First-principles data

Al2AuCuTe4 [I-4], temperature: 300 / Boltzmann equation in r2SCAN / direction-averaged lattice contribution to the thermal conductivity at room temperature from Boltzmann transport theory at the r2SCAN level 1.23 W/m·K / lattice thermal conductivity along the least conductive direction at room temperature (BTE, r2SCAN) 1.00 W/m·K / lattice thermal conductivity anisotropy ratio κ_max/κ_min at room temperature (BTE, r2SCAN) 1.34 / mean relative spectral width of the phonon modes at room temperature from Boltzmann transport theory at the r²SCAN level 3.82 % / fractional contribution of intermode tunnelling to κph at room temperature from the phonon Boltzmann equation in r2SCAN 7.40 %
CaIn2O4 [Fd-3m], temperature: 300 / Boltzmann equation in r2SCAN / direction-averaged lattice contribution to the thermal conductivity at room temperature from Boltzmann transport theory at the r2SCAN level 14.62 W/m·K / lattice thermal conductivity along the least conductive direction at room temperature (r2SCAN) 14.6 W/m·K / lattice thermal conductivity anisotropy ratio κ_max/κ_min at room temperature (BTE, r2SCAN) 1.00 / mean relative spectral width of the phonon modes at room temperature from Boltzmann transport theory at the r²SCAN level 1.55 % / fractional contribution of intermode tunnelling to κph at room temperature from the phonon Boltzmann equation in r2SCAN 3.96 %
Sn3TeSe2 [Pnma], temperature: 300 / Boltzmann equation in r2SCAN+rVV10 / direction-averaged lattice contribution to the thermal conductivity at room temperature from Boltzmann transport theory at the r2SCAN level 1.10 W/m·K / lattice thermal conductivity along the least conductive direction at room temperature (BTE, r2SCAN) 0.60 W/m·K / lattice thermal conductivity anisotropy ratio κ_max/κ_min at room temperature (BTE, r2SCAN) 3.19 / mean relative spectral width of the phonon modes at room temperature from Boltzmann transport theory at the r²SCAN level 2.02 % / fractional contribution of intermode tunnelling to κph at room temperature from the phonon Boltzmann equation in r2SCAN 12.28 %
Tl3InSe4 [I-42m], temperature: 300 / Boltzmann equation in r2SCAN+rVV10 / direction-averaged lattice contribution to the thermal conductivity at room temperature from Boltzmann transport theory at the r2SCAN level 0.54 W/m·K / lattice thermal conductivity along the least conductive direction at room temperature (BTE, r2SCAN) 0.33 W/m·K / lattice thermal conductivity anisotropy ratio κ_max/κ_min at room temperature (BTE, r2SCAN) 2.87 / mean relative spectral width of the phonon modes at room temperature from Boltzmann transport theory at the r²SCAN level 5.90 % / fractional contribution of intermode tunnelling to κph at room temperature from the phonon Boltzmann equation in r2SCAN 17.55 %
CdBrCl [R3m], temperature: 300 / Boltzmann equation in r2SCAN+rVV10 / direction-averaged lattice contribution to the thermal conductivity at room temperature from Boltzmann transport theory at the r2SCAN level 2.08 W/m·K / minimum over directions of the lattice thermal conductivity (LTC) at room temperature using r²SCAN with a dispersion correction 0.81 W/m·K / lattice thermal conductivity anisotropy ratio κ_max/κ_min at room temperature (BTE, r2SCAN) 3.35 / mode-averaged phonon linewidth normalized by frequency at room temperature in r2SCAN with van der Waals corrections 5.0 % / fractional contribution of intermode tunnelling to κph at room temperature from the phonon Boltzmann equation in r2SCAN 3.94 %
In2MgP12N22 [Pm], temperature: 300 / Boltzmann equation in r2SCAN / direction-averaged lattice contribution to the thermal conductivity at room temperature from Boltzmann transport theory at the r2SCAN level 19.37 W/m·K / lattice thermal conductivity along the least conductive direction at room temperature (BTE, r2SCAN) 3.66 W/m·K / lattice thermal conductivity anisotropy ratio κ_max/κ_min at room temperature (BTE, r2SCAN) 8.48 / mean relative spectral width of the phonon modes at room temperature from Boltzmann transport theory at the r²SCAN level 0.59 % / fractional contribution of intermode tunnelling to κph at room temperature from the phonon Boltzmann equation in r2SCAN 1.53 %
BeZnSi2N4 [I-4], temperature: 300, grain: 20 / Boltzmann equation in r2SCAN / direction-averaged lattice contribution to the thermal conductivity at room temperature from Boltzmann transport theory at the r2SCAN level 52.79 W/m·K / lattice thermal conductivity along the least conductive direction at room temperature (BTE, r2SCAN) 48.41 W/m·K / lattice thermal conductivity anisotropy ratio κ_max/κ_min at room temperature (BTE, r2SCAN) 1.27 / mean relative spectral width of the phonon modes at room temperature from Boltzmann transport theory at the r²SCAN level 0.36 % / fractional contribution of intermode tunnelling to κph at room temperature from the phonon Boltzmann equation in r2SCAN 0.22 % / r²SCAN κl,avg at room temperature and grain size d = 20 nm 9.5 W/m·K
Ag2MgSiTe4 [I-4], temperature: 300 / Boltzmann equation in r2SCAN+rVV10 / direction-averaged lattice contribution to the thermal conductivity at room temperature from Boltzmann transport theory at the r2SCAN level 0.85 W/m·K / lattice thermal conductivity along the least conductive direction at room temperature (BTE, r2SCAN) 0.81 W/m·K / lattice thermal conductivity anisotropy ratio κ_max/κ_min at room temperature (BTE, r2SCAN) 1.07 / mean relative spectral width of the phonon modes at room temperature from Boltzmann transport theory at the r²SCAN level 4.09 % / fractional contribution of intermode tunnelling to κph at room temperature from the phonon Boltzmann equation in r2SCAN 10.73 %
tantalum carbosulfide [P3m1], temperature: 300 / Boltzmann equation in r2SCAN+rVV10 (remark: without scattering by electrons; metallic, and in good metals electrons carry most of the heat; the lattice part leaves out scattering by electrons, so may be too high) / direction-averaged lattice contribution to the thermal conductivity at room temperature from Boltzmann transport theory at the r2SCAN level 39.26 W/m·K
HfZnN2 [P3m1], temperature: 300, grain: 20 / Boltzmann equation in r2SCAN / direction-averaged lattice contribution to the thermal conductivity at room temperature from Boltzmann transport theory at the r2SCAN level 8.97 W/m·K / lattice thermal conductivity along the least conductive direction at room temperature (BTE, r2SCAN) 7.31 W/m·K / lattice thermal conductivity anisotropy ratio κ_max/κ_min at room temperature (BTE, r2SCAN) 1.34 / mean relative spectral width of the phonon modes at room temperature from Boltzmann transport theory at the r²SCAN level 3.30 % / fractional contribution of intermode tunnelling to κph at room temperature from the phonon Boltzmann equation in r2SCAN 2.31 % / r²SCAN κl,avg at room temperature and grain size d = 20 nm 3.7 W/m·K
GaIn5Ag2Rb2Cs2Te12 [C2/c], temperature: 300 / Boltzmann equation in r2SCAN / direction-averaged lattice contribution to the thermal conductivity at room temperature from Boltzmann transport theory at the r2SCAN level 0.21 W/m·K / lattice thermal conductivity along the least conductive direction at room temperature (BTE, r2SCAN) 0.18 W/m·K / lattice thermal conductivity anisotropy ratio κ_max/κ_min at room temperature (BTE, r2SCAN) 1.30 / average frequency-normalised phonon broadening at room temperature at the r2SCAN level 6.5 % / r2SCAN coherence fraction κC/(κP + κC) at room temperature 60 %
Be3ZnSe4 [I-42m], temperature: 300 / Boltzmann equation in r2SCAN+rVV10 / direction-averaged lattice contribution to the thermal conductivity at room temperature from Boltzmann transport theory at the r2SCAN level 26.59 W/m·K / minimum over directions of the lattice thermal conductivity (LTC) at room temperature using r²SCAN with a dispersion correction 25.7 W/m·K / lattice thermal conductivity anisotropy ratio κ_max/κ_min at room temperature (BTE, r2SCAN) 1.05 / mean relative spectral width of the phonon modes at room temperature from Boltzmann transport theory at the r²SCAN level 0.44 % / fractional contribution of intermode tunnelling to κph at room temperature from the phonon Boltzmann equation in r2SCAN 0.55 %